DFT results

Task: estimate the DFT-r2SCAN result for an added Mo atom in a-Nb$_2$O$_5$ (averaged over the lowest-energy site in each cell) (remark: not checked against measurements; a learned potential made the glass).
Answer: (+6/+5) defect level above the top of the valence band 1.88 eV, (+5/+1) defect level above the top of the valence band 2.61 eV and (+1/0) defect level above the top of the valence band 2.91 eV

Q: What does DFT-HSE06 give for a Si dangling bond (backed by three Si, a centre of the Pb family) near the interface of SiO$_2$ on pseudomorphic Si$_{0.75}$Ge$_{0.25}$(110) with the in-plane lattice constant of Si (0.7 Å into the Si0.75Ge0.25 from interface 2, total charge +1, reaction: Si-H → bare Si + H in a nearby bond) (remark: one path at one site in one model; may include a change elsewhere in the stack; this method missed its lab check)?
A: The backward barrier is 0.68 eV.

Task: estimate the LAK with a full core hole on r2SCAN geometries result for an O atom (neighbours Zn at 1.87 Å (which has 3 O), Zn at 1.98 Å (4 O), Zn at 2.08 Å (4 O), In at 2.20 Å (3 O); 2.55 Å from the defect) at an O vacancy (charge 0; the missing O was bonded to 3 In and 1 Zn; nearest metals In at 1.5 Å, In at 2.0 Å, Zn at 2.8 Å, In at 2.8 Å and In at 3.3 Å) in underdense amorphous InGaZnO$_4$ of density 5.24 g/cm³ (remark: such values missed their lab check; a learned potential made the glass).
Answer: E$_{onset}$(with defect) − E$_{onset}$(without defect) for the same atom's O K-edge absorption 0.19 eV and O K-edge XANES centroid shift (same atom, with defect minus without) -0.03 eV

Q: What does DFT-r2SCAN give for a Ga atom (with a share of the trapped electrons; neighbours O at 1.87, 1.91 and 1.92 Å; nearest metal In at 2.66 Å; 1.61 Å from the defect) at an O vacancy (charge 0; the missing O was bonded to 3 In and 1 Ga; nearest metals Ga at 1.6 Å, In at 1.8 Å, In at 2.4 Å, In at 2.7 Å and In at 3.4 Å) in In-Ga-Zn oxide (amorphous, 3:1:1 metal atomic ratio) (remark: a learned potential made the glass)?
A: The gain ΔN$_s$ in sphere-integrated s-state occupation, referenced to the same atom in the defect-free system is 0.12.

Q: What does r2SCAN+rVV10 give for an I atom (bonded to Si) of intact adsorbed SiH2I2 on Ru(0001) surface with a 1/4 ML p(2×2) oxygen adlayer in hcp hollow sites (at a coverage of 0.99/nm²) (remark: at best metastable, as a reacted form is lower)?
A: The bonded I–Si distance is 2.56 Å and the vertical distance above the highest heavy atom of the adsorbate-free surface is 4.4 Å.

Task: estimate the DFT-PBEsol result for w-ZnO with 12.5% Al and 6.25% compensating vacancies on the cation sublattice (fully relaxed, single Zn$_{39}$Al$_6$O$_{48}$ SQS, single domain) (remark: the same calculation in r2SCAN+rVV10 missed its lab check).
Answer: piezoelectric coefficient d$_{33}$ 13.2 pm/V, piezoelectric coefficient d$_{31}$ -6.4 pm/V, piezoelectric coefficient d$_{15}$ -12.4 pm/V and d33,f piezo coefficient of a clamped thin film (c-axis direction) 6.89 pm/V

Task: estimate the rev-vdW-DF2 result for an ordered monolayer of the aminosilane C10H17NSi (O-H* + R-SiMe2(NMe2) → O-SiMe2R* + HNMe2, R = phenyl) on (0001) face of α-quartz (SiO$_2$) carrying 9.7 geminal silanol groups per square nanometre (remark: not checked against measurements; a small difference, which magnifies errors).
Answer: differential reaction energy per molecule from 1.95 to 2.44 molecules/nm² (negative = favorable) -0.4 eV

Q: What does ωB97X-D3(BJ) give for the W(C$_2$H$_5$)Cl$_5$···Zn(C$_2$H$_5$)Cl product complex formed by gas-phase ligand exchange between WCl$_6$ and Zn(C$_2$H$_5$)$_2$ (multiplicity = 1)?
A: The Zn–Cl distance (bond formed in the reaction) is 2.15 Å and the Mayer bond order for the zinc–chlorine bond established in the course of the reaction is 0.93.

Q: What does ωB97X-D3(BJ) give for the transition state of the gas-phase reaction HfI4 + Si(CH3)(OSiH3)3 → Hf(CH3)I3 + SiI(OSiH3)3 (singlet path; second reactant: a molecular model of a methyl; surface modeled: a low-k organosilicate) (remark: another of the model's groups binds in the highest saddle, which may lie too low)?
A: The magnitude of the imaginary vibrational frequency is 150 cm^-1, the length of the extra hafnium-hydrogen bond connecting the two reaction partners is 2.33 Å, the Hf-H MBO (additional reactant–reactant bond) is 0.13, the length of the extra hafnium-silicon bond connecting the two reaction partners is 2.96 Å, the Hf-Si MBO (additional reactant–reactant bond) is 0.14 and the length of the extra hafnium-oxygen bond connecting the two reaction partners is 2.25 Å.

Task: estimate the r2SCAN+rVV10 with HSE06 band edges result for zirconium substituting for arsenic ($\mathrm{Zr_{As}}$) in α-arsenic telluride (4i Wyckoff site, 6 Te neighbours, mean distance 2.87 Å, most favourable growth conditions, Δμ_Zr = -3.41 eV and Δμ_As = 0 eV relative to the elemental phases) (remark: not checked against measurements).
Answer: formation energy (charge +1, Fermi level at VBM) 0.35 eV and ΔH$_f$ (E$_F$ = E$_{VBM}$ + E$_g$/2) 0.73 eV

Task: estimate the B2GP-PLYP-D3(BJ)//ωB97X-D3(BJ) result for the gas-phase dissociative ionization e⁻ + CH2BrI → CH2Br + I⁺ + 2 e⁻ (remark: this method's mean absolute error is over its lab check's limit).
Answer: thermodynamic threshold (T = 0 K) 12.37 eV

Task: estimate the B2GP-PLYP-D3(BJ)//ωB97X-D3(BJ) result for the gas-phase ion-pair formation e⁻ + TeCl(NHMe) → TeCl⁻ + NHMe⁺ (rearranged) + e⁻ (remark: not checked against measurements).
Answer: thermodynamic threshold (T = 0 K) 5.87 eV

Q: What does rev-vdW-DF2 give for CHCHCH adsorbed on Ni/Si-terminated NiSi(111) precovered with 13.0 Si per nm² (1.16 nm² cell)?
A: The shortest interfacial C–Si bond, adsorbate C to surface Si is 1.86 Å, the C–H bond distance in the adsorbate is 1.10 Å and the max. C-C bond length (adsorbate) is 1.48 Å.

Task: estimate the ωB97M-V//ωB97X-D3(BJ) result for gaseous WHCl (name: chlorohydridotungsten).
Answer: energy change of the cation on relaxation from the neutral geometry -0.21 eV and energy change on structural relaxation of the anion after vertical electron attachment -0.44 eV

Task: estimate the ωB97M-V//PBE0-D3(BJ) result for gaseous VCl2.
Answer: ground-state spin multiplicity (2S+1) 4

Q: What does scalar-relativistic r2SCAN give for an isolated pair of neutral K and La atoms (lowest electronic state found, the interaction energy over the bare nuclei's repulsion) (remark: not checked against measurements; r2SCAN's free La atom has a configuration that isn't the lowest in CCSD(T))?
A: The φ(r = 1 Å) is 0.0116, the φ(r = 1.1 Å) is 0.00867, the φ(r = 1.2 Å) is 0.00645, the φ(r = 1.3 Å) is 0.00493, the φ(r = 1.4 Å) is 0.00378 and the φ(r = 1.5 Å) is 0.00291.

Task: estimate the DFT-PBEsol result for a rocksalt SrO/BaO (110) superlattice (repeated bilayers of 1 and 1 cation planes, free of stress, P4mm symmetry, pseudocubic axes chosen so that a ≤ b) (remark: not checked against measurements; functionals disagree on how polar it is; the cell is polar, so this may be a frozen ferroelectric's response).
Answer: ionic contribution to the polarization based on formal charges 11.0 μC/cm²

Q: What does r2SCAN-D4/SMD//B3LYP-D4 with 12 explicit outer waters give for the reaction [Zr(H$_3$SiO$_4$)(OH)$_3$(H$_2$O)$_2$] + H$_4$SiO$_4$ ⇌ [Zr(H$_3$SiO$_4$)$_2$(OH)$_2$(H$_2$O)$_3$] in aqueous solution (ligand, in any protonation state: silicate) (remark: not checked against measurements, and ωB97M-V/SMD's mean absolute error on binding constants is 1.8 log units)?
A: The log K at 25 °C is -1.3.

Q: What does transition-state theory on r2SCAN+rVV10 give for the etch step SF6(g) → F (on 1 Zr) + F (on 2 Zr) + SF4 (on 1 Zr), where the SF4 is held only through its F, with no bond from its S to the surface (SF6 breaking its S-F bond) on bare m-ZrO$_2$(-111) surface (1.33 nm² supercell) (remark: not checked against measurements; its electronic state is in doubt; the path was followed in a higher electronic state)?
A: The log10 of the pseudo-first-order rate constant in s⁻¹ per free site, from the gas at 1 Torr and 25 °C is -14.4, the log10 of the pseudo-first-order rate constant in s⁻¹ per free site, from the gas at 1 Torr and 250 °C is -6.4, the log10 of the pseudo-first-order rate constant in s⁻¹ per free site, from the gas at 1 Torr and 600 °C is -1.8, the lg(k/s⁻¹) at 25 °C, reactant already adsorbed is -10.6, the lg(k/s⁻¹) at 250 °C, reactant already adsorbed is 0.1 and the lg(k/s⁻¹) at 600 °C, reactant already adsorbed is 5.9.

Task: estimate the r2SCAN+rVV10 result for the reaction [C2H5O]* + MoCl5 → Cl* + [C2H5O]MoCl4 at a full inhibitor layer of ethanol (bound by EtOH → C2H5O* + ½ H2; 6.7 per nm²) on W(110) (clean surface) (surface cell area 1.48 nm²) (remark: not checked against measurements; other bonds change too; the separated products may be too high).
Answer: energy of the separated products relative to the separated reactants -0.49 eV

Task: estimate the harmonic transition-state theory on rev-vdW-DF2 result for the elementary step MoCl$_4$* → MoCl$_3$* + Cl* on NH-covered Mo(110) with 7.1 preadsorbed NH per nm² (supercell area of 1.12 nm²) (remark: this method missed its lab check on clean surfaces' barriers; the layer has a lower arrangement that the search missed; the barrier may be far too high, as the path may not begin at the reactant's lowest pose; the layer rearranges into a higher form than its reference, and a lower one may exist; the search may have missed a lower arrangement of the layer; may be too fast, as any rise to the separated fragments isn't counted).
Answer: log₁₀ of the reaction probability per gas-surface collision at 300 °C, without blocking by the layer 0.0

Task: estimate the harmonic transition-state theory on rev-vdW-DF2 result for the reaction NH* + O* → OH* + N* on Sc/Si-terminated ScSi(010) (axes c < a < b) (remark: this method missed its lab check on barriers; the program warned about an electronic state; a lower minimum lies just before the saddle).
Answer: log10 of the forward reaction rate per site in s⁻¹ at unit coverages and 200 °C 11.0, log10 of the forward reaction rate per site in s⁻¹ at unit coverages and 300 °C 11.5 and log10 of the forward reaction rate per site in s⁻¹ at unit coverages and 400 °C 11.9

Task: estimate the HSE06 on r2SCAN geometries result for the intrinsic stacking fault (ISF) on (111) in boron arsenide (BAs) (space group F-43m, cubic) (compressed by 3% perpendicular to the plane, with the work term for that constant stress included).
Answer: potential energy offset for electrons across the fault, cation-face side minus anion-face side -0.090 eV

Q: What does ωB97X-D3(BJ) give for the gas-phase reaction CH3CH2OH + Si(NH2)(OSiH3)3 → NH3 + Si(OSiH3)3(OCH2CH3) (second reactant: a molecular model of an amino group on oxide; surface modeled: silicon oxynitride)?
A: The length of the newly formed H–N bond in the first product is 1.01 Å, the Mayer bond order of the first product's new hydrogen–nitrogen bond is 1.00, the r_Si–O (new bond in product 2) is 1.63 Å, the Mayer bond order (MBO) of the newly formed Si–O bond in the second product is 1.22 and the partial atomic charge (Hirshfeld) of the reaction-center Si in product 2 is 0.60 e.